We ran r2SCAN+rVV10 on Y₄SbTe₃ (Cmmm) and found that its normalized first moment of the occupied Te 5s projected density of states about E_F is -12.93 eV, its n(Te 5p) per atom summed over filled states is 4.5 and its normalized first moment of the occupied Te 5p projected density of states about E_F is -4.62 eV. We ran r2SCAN+rVV10 on Y6AsTe2Se3 (C2/m) and found that its normalized first moment of the occupied Te 5s projected density of states about E_F is -12.78 eV, its n(Te 5p) per atom summed over filled states is 4.6, its normalized first moment of the occupied Te 5p projected density of states about E_F is -4.35 eV, its n(Se 4p) per atom summed over filled states is 4.6 and its normalized first moment of the occupied Se 4p projected density of states about E_F is -5.19 eV. When CaLa₅Te₆ (C2/m) is calculated with r2SCAN+rVV10, the normalized first moment of the occupied Te 5p projected density of states about E_F is -3.98 eV. We ran r2SCAN+rVV10 on Y₅Sb₄Te (Immm) and found that its normalized first moment of the occupied Te 5s projected density of states about E_F is -12.58 eV, its n(Te 5p) per atom summed over filled states is 4.6 and its normalized first moment of the occupied Te 5p projected density of states about E_F is -4.25 eV. We ran r2SCAN+rVV10 on Ta₂TeS₃ (Imm2) and found that its normalized first moment of the occupied S 3p projected density of states about E_F is -3.52 eV. When Y₆Ge₂TeS₃ (C2/m) is calculated with r2SCAN meta-GGA, the normalized first moment of the occupied Te 5s projected density of states about E_F is -12.63 eV, the n(Te 5p) per atom summed over filled states is 4.5, the normalized first moment of the occupied Te 5p projected density of states about E_F is -4.21 eV, the n(S 3p) per atom summed over filled states is 4.7 and the normalized first moment of the occupied S 3p projected density of states about E_F is -4.99 eV. When SrAg2InSe4 (I-42m) is calculated with r2SCAN+rVV10, the normalized first moment of the occupied Se 4p projected density of states about E_F is -2.71 eV. We ran r2SCAN meta-GGA on Ag₂GaS₃ (Cc) and found that its normalized first moment of the occupied S 3p projected density of states about E_F is -2.97 eV. When Ac₄SiS₃ (I4/mmm) is calculated with r2SCAN+rVV10, the normalized first moment of the occupied S 3p projected density of states about E_F is -4.49 eV. We ran r2SCAN meta-GGA on Li₃AmAs₂ (P-3m1) and found that its normalized first moment of the occupied As 4p projected density of states about E_F is -1.98 eV. We ran r2SCAN+rVV10 on CsEuMgTe3 (Cmcm) and found that its normalized first moment of the occupied Te 5s projected density of states about E_F is -9.96 eV, its n(Te 5p) per atom summed over filled states is 4.8 and its normalized first moment of the occupied Te 5p projected density of states about E_F is -1.38 eV. When Y₃C₂Bi (P6₃/mmc) is calculated with r2SCAN meta-GGA, the normalized first moment of the occupied Bi 6p projected density of states about E_F is -2.23 eV.